Computed values

Within scalar-relativistic MP2, the Na–La pair (neutral atoms, isolated) (lowest-energy state found, zero impact parameter, as a function of c.m. collision energy) (remark: not checked against measurements) is found to have a classical turning point at 10 eV of 1.712 Å, a classical turning point at 30 eV of 1.381 Å, a classical turning point at 100 eV of 1.016 Å, a classical turning point at 300 eV of 0.764 Å, a classical turning point at 1000 eV of 0.525 Å and a classical turning point at 3000 eV of 0.3523 Å. The reaction CHO2* + H2O → HCOOH + OH* at a full inhibitor layer of HCOOH (bound by HCOOH + NH2* → CHO2* + NH3; 4.3 per nm²) on amorphous Si3N4 with 4.3 NH2 and 4.3 NH per nm² (1.16 nm² cell, gas at 10 Pa) was studied in transition-state theory on rev-vdW-DF2//r²SCAN+rVV10 (remark: r2SCAN+rVV10 missed its lab check on layers' densities and losses; its edge-sharing tetrahedra may be unusually reactive; one patch of a glass that a learned potential made; the slab has a lower form), where its Arrhenius activation energy for reaction from the adsorbed state (250 °C) equals 0.63 eV, its log10 of the rate constant from the adsorbed state in s⁻¹ at 250 °C equals 4.9, its log10 of the reverse rate constant in s⁻¹ at 250 °C equals 8.8 and its base-10 logarithm of the reactive sticking coefficient, 250 °C equals -7.4. the aqueous equilibrium [Ti(OH)4(H2O)2] + HSO4⁻ + H⁺ ⇌ [TiO(SO4)(H2O)4] + H2O (ligand, in any protonation state: sulfate) was studied in ωB97M-V/C-PCM//B3LYP-D4 with no outer waters and a literature proton hydration energy (remark: not checked against measurements, and ωB97M-V/SMD's mean absolute error on binding constants is 8.1 log units), where its log K value for the reaction at 25 °C equals 4.8. Ca2Ge2Ni3 in Pmma (r2SCAN-relaxed structure, b < c < a) was studied in r²SCAN + SOC + Boltzmann transport with a constant mean free path (remark: not checked against measurements), where its transverse orbital magnetoresistance Δρ/ρ at Bλ = 100 T nm (averaged over three axes) equals 2.4 %, its transverse orbital magnetoresistance Δρ/ρ at Bλ = 1000 T nm (averaged over three axes) equals 59 %, its longitudinal orbital magnetoresistance Δρ/ρ at Bℓ = 100 T nm, averaged over three axes equals 1.0 % and its longitudinal orbital magnetoresistance Δρ/ρ at Bℓ = 1000 T nm, averaged over three axes equals 14 %. the gas-phase reaction NH3 + Si(OCH3)(OSiH3)3 → CH3OH + Si(NH2)(OSiH3)3 (second reactant: a molecular model of a methoxy group; surface modeled: silica) was studied in ωB97X-D3(BJ), where its bond length r(H–N) (reactant 1, reacting bond) equals 1.01 Å, its MBO(H–N) for the reacting bond in the first reactant equals 1.00, its length of the reacting Si–O bond in the second reactant equals 1.62 Å, its Mayer bond index for the Si-O bond that reacts in the second reactant equals 1.24 and its reaction-site Si charge in the second reactant from Hirshfeld population analysis equals 0.6 e. Ba-alloyed SrTiO3 perovskite with 1 Ba on the Sr sublattice per 4 formula units (film orientation: (111), biaxial strain: +2%, SG: Pm) was studied in HSE06 on r²SCAN+rVV10 geometries (remark: not checked against measurements; for one orientation of the dopants), where its calculated E_gap equals 3.68 eV. the elementary step CH3N(CH3)CH2C(CH2)O* + O* → CH3N(CH2)CH2C(CH2)O* + OH* on Cu(111) was studied in harmonic transition-state theory on RPBE//rev-vdW-DF2, where its lg(kf/s⁻¹) at 200 °C, site-normalised, unit coverages equals 0.4, its lg(kf/s⁻¹) at 300 °C, site-normalised, unit coverages equals 2.5, its lg(kf/s⁻¹) at 400 °C, site-normalised, unit coverages equals 4.0 and its common logarithm of the rate constant of the back reaction in s⁻¹ per site, at 300 °C and unit coverages equals 5.4. Within r²SCAN+rVV10//rev-vdW-DF2, HCOOH* → COOH* + H* on Rh(211) (remark: the same calculation in rev-vdW-DF2 missed its lab check; the slab's lower magnetic state isn't used) is found to have an activation barrier relative to the adsorbed reactant of 0.08 eV and an ETS − E(gas-phase reactant) of -1.11 eV. Within scalar-relativistic Hartree-Fock, an isolated pair of neutral Ni and Pt atoms (lowest electronic state found, head-on collision, by centre-of-mass energy) (remark: not checked against measurements) is found to have a classical turning point at 300 eV of 0.870 Å, a classical turning point at 1000 eV of 0.654 Å and a classical turning point at 3000 eV of 0.4802 Å. Within rev-vdW-DF2, a parallel two-layer stack with SnS2 (AbC) below and PtSe2 (BcA) above (registry given bottom first, anions in caps, strained to a shared lattice constant a) (remark: not checked against measurements; sensitive to the choice of valence shells) is found to have an energy difference ΔE from the AbC AbC configuration of 1.57 meV per unit cell and an interlayer spacing d (between the facing atomic planes) of 2.915 Å. Within ωB97M-V//ωB97X-D3(BJ), Cl⁺ elimination from WCl2⁺ in vacuum to yield WCl (remark: not checked against measurements) is found to have a ΔE_diss(0 K) of 9.50 eV. Within transition-state theory with Eckart tunneling on r²SCAN-D4//ωB97X-D3(BJ), the gas-phase oxidative addition of CH3CH2I to Ru(CO)4 to form Ru(C2H5)I(CO)4 (remark: the same calculation in ωB97M-V missed its lab check on rates; may be far slower at low pressure; backside and radical paths weren't searched) is found to have a log10 rate constant (cm3 molecule-1 s-1, 100 °C, high-P limit) of -21.3, a log10 rate constant (cm3 molecule-1 s-1, 200 °C, high-P limit) of -20.0, a log10 rate constant (cm3 molecule-1 s-1, 300 °C, high-P limit) of -19.2 and a log10 rate constant (cm3 molecule-1 s-1, 400 °C, high-P limit) of -18.6. Within r2SCAN meta-GGA, the point defect Te_{C} in carbon in Fd-3m (net charge +2 e) is found to have a Te off-site displacement Δr of 0.00 Å. Within scalar-relativistic CCSD(T), the Y–Rh pair (neutral atoms, isolated) (lowest unrestricted SCF solution located) (remark: less sure, as one determinant describes the pair poorly; unlike r2SCAN's) is found to have a Nα − Nβ at R = 0.6 Å of 0.00. Within ωB97X-D3(BJ), the ligand redistribution SiF4(g) + SiH3N(CH3)2(g) → SiF3N(CH3)2(g) + SiH3F(g) is found to have a reaction entropy change ΔS at 298 K and a pressure of 1 bar of 8.7 J/(mol K) and a vibrational zero-point term in ΔrH of 0.2 kJ mol⁻¹. F substituting for one Pt atom at a depth of 4.6 Å in Pt(111) was studied in BEEF-vdW on rescaled rev-vdW-DF2 geometries (remark: the same calculation in rev-vdW-DF2 missed its lab check on pure metals), where its formation energy of substitutional F on the Pt site relative to HF(g) − 1/2 H2(g) and Pt(s) equals 2.90 eV.